Calculated properties

| compound | system | method | remark | result |
|---|---|---|---|---|
| rutile (TiO2) | Mg dopant on a Ti site, charge -2, atom: Ti with 6 O at 1.88 to 2.00 Å, 2.9 Å from the defect | PBEsol ΔSCF on r2SCAN geometries | such values missed their lab check, which had only other elements | ΔE_B(Ti 2p) relative to the perfect crystal -0.14 eV |
| monoclinic HfO2(010) sandwiched between TiN(001) electrodes with an excess of 7.5 O atoms/nm² | Ti atom (bonded to 1 O at 1.95 Å and 5 N at 2.01 to 2.33 Å; 2.4 Å from the defect's centre; in the electrode's outer plane) at an O vacancy (2.1 Å into the monoclinic HfO2(010) from the electrode's outer plane) in a stack | r2SCAN ΔSCF | atoms' shifts narrowly missed their lab check; one small model of the interface; includes a wider rearrangement of the stack | Ti 2p chemical shift relative to the same atom in the absence of the defect -0.08 eV |
| orthorhombic-phase Hf0.5Zr0.5O2 with TiN(111) top and bottom electrodes and 5.6 O atoms added per nm² | Ti atom (bonded to 1 H at 1.74 Å and 5 N at 2.14 to 2.20 Å; bonded to the added H; 2.3 Å into the electrode from the electrode's outer plane that the polarization points towards) at interstitial H (2.6 Å into the electrode from the electrode's outer plane that the polarization points towards) in a stack | r2SCAN ΔSCF | atoms' shifts narrowly missed their lab check; one small model of the interface; the oxide has a head-to-head domain wall | Ti 2p chemical shift relative to the same atom in the absence of the defect -0.05 eV |